Computed values

With r2SCAN+rVV10 + transition-state theory with a kT/h prefactor, we obtain for a dangling bond on a Ga atom back-bonded to two As and one O, near the interface between Al2O3 and In0.5Ga0.5As(001) terminated by cations (0.5 Å into the In0.5Ga0.5As from interface 2, the lower cation-terminated (001) face of In0.5Ga0.5As against Al2O3, total charge 0, reaction: Ga-H + NH3 → Ga-NH2 + H2) (remark: one path at one site in one model; not checked against measurements) a base-10 logarithm of the zero-point-corrected forward rate in s⁻¹ at 125 °C of -3.5, a base-10 logarithm of the zero-point-corrected forward rate in s⁻¹ at 400 °C of 3.4, a log10 kr (s⁻¹, ZPE-corrected, T = 125 °C) of -2.8 and a log10 kr (s⁻¹, ZPE-corrected, T = 400 °C) of 3.9.
Calculations on a normal As–As bond in the vicinity of the GaAs(001)/Al2O3 interface (GaAs with As termination) (1.5 Å into the GaAs from interface 2, the lower As-terminated (001) face of GaAs against Al2O3, total charge +1, reaction: among the atoms of As-H-As, a step that breaks As-H, As-As and O-Al and forms As-As, As-Al and O-H) with r2SCAN + transition-state theory with a kT/h prefactor (remark: one path at one site in one model; a more direct path may be much lower; an end point may not be fully relaxed; more than one step, with one saddle converged; not checked against measurements) yield a base-10 logarithm of the zero-point-corrected forward rate in s⁻¹ at 125 °C of -16.7 and a base-10 logarithm of the zero-point-corrected forward rate in s⁻¹ at 400 °C of -4.4.
Calculations on an O3≡Si• dangling bond near the SiO2/Si0.75Ge0.25(110) interface, with the Si0.75Ge0.25 pseudomorphically strained to Si (4.3 Å into the amorphous SiO2 from interface 2, total charge 0, reaction: Si-Cl + H2O → Si-OH + HCl) with RPBE + transition-state theory with a kT/h prefactor (remark: one path at one site in one model; an end point may not be fully relaxed; not checked against measurements) yield a base-10 logarithm of the zero-point-corrected forward rate in s⁻¹ at 125 °C of -2.0, a base-10 logarithm of the zero-point-corrected forward rate in s⁻¹ at 400 °C of 4.3, a log10 kr (s⁻¹, ZPE-corrected, T = 125 °C) of 6.2 and a log10 kr (s⁻¹, ZPE-corrected, T = 400 °C) of 9.2.
Calculations on a regular Si-O bond near the interface of amorphous-SiO2-supported orthorhombic HfO2(100) (0.6 Å into the amorphous SiO2 from interface 1, total charge 0, reaction: Si-O + H2 → Si-H + H-O) with RPBE + transition-state theory with a kT/h prefactor (remark: one path at one site in one model; may include a change elsewhere in the stack; not checked against measurements) yield a base-10 logarithm of the zero-point-corrected forward rate in s⁻¹ at 125 °C of -24.2, a base-10 logarithm of the zero-point-corrected forward rate in s⁻¹ at 400 °C of -8.8, a log10 kr (s⁻¹, ZPE-corrected, T = 125 °C) of 6.7 and a log10 kr (s⁻¹, ZPE-corrected, T = 400 °C) of 9.5.